Calculated properties

Crystal, System, Theory, Remark, Result
a-HfO2 with OH coverage of 6.7 nm⁻², "O atom (bonded to C and Si, and to Hf of the surface) of intact adsorbed SiMe3(OEt), surface coverage 0.84 nm⁻²", PBEsol ΔSCF on r2SCAN+rVV10 geometries, "its lab check passed, but had no case like this; one small patch, and a learned potential made the glass", "O 1s binding energy (referenced to the vacuum level of the adsorbate-free surface, calibrated to one measured line) 537.11 eV; O 1s CLS relative to the substrate component 2.60 eV"
α-cristobalite SiO2(101) with 4.9 single silanols per nm², "surface O atom (bonded to H and Si, and to Ru of the adsorbate; donating an H bond to O; 0.1 Å below the adsorbate-free surface's top heavy atom) beside the adsorbed product of the step O-H* + Ru(EtCp)(dmpd) → O-Ru(dmpd)* + EtCpH (dmpd = 2,4-dimethylpentadienyl), coverage 0.61 per nm²", HSE06 ΔSCF on r2SCAN+rVV10 geometries, "its lab check passed, but had no case like this; the product may have lower forms", "O 1s binding energy (referenced to the vacuum level of the adsorbate-free surface, calibrated to one measured line) 538.96 eV; O 1s CLS relative to the substrate component 1.01 eV"
a-InGaZnO4 with OH coverage of 6.9 nm⁻², "surface O atom (bonded to H and In, and to Al of the adsorbate; 0.4 Å above the adsorbate-free surface's top heavy atom) beside the adsorbed product of the step O-H* + AlMe3 → O-AlMe2* + CH4, surface coverage 0.86 nm⁻²", PBEsol ΔSCF on r2SCAN+rVV10 geometries, "its lab check passed, but had no case like this; one small patch, and a learned potential made the glass; the surface is metastable, as it has a lower form; the product may have lower forms", "O 1s binding energy (referenced to the vacuum level of the adsorbate-free surface, calibrated to one measured line) 536.80 eV; O 1s CLS relative to the substrate component 2.15 eV"
Ru(0001) with one hcp-bound O atom per four top-layer Ru atoms (2×2 periodicity), "O atom (bonded to C, and to Ru of the surface; one of 3 alike) of intact adsorbed tricarbonyl(1,3-cyclohexadiene)ruthenium, surface coverage 0.99 nm⁻²", RPBE ΔSCF on r2SCAN+rVV10 geometries, "its lab check passed, but had no case like this", "E_B(O 1s) (E_F = 0, calibrated to one experimental line) 531.09 eV"